Computed values

AgPd2Sn (P4/mmm) / DFT-LDA / V/N: 15.9 Å3/atom
BiSSbSeTe (Cm) / r2SCAN+D3(BJ) / mass density: 6.530 g/cm3 / nearest-neighbor distance averaged over all atoms: 2.791 Å / a: 19.68 Å / lattice constant b: 4.142 Å / lattice parameter c: 7.160 Å / lattice angle β of the conventional cell: 97.16 degrees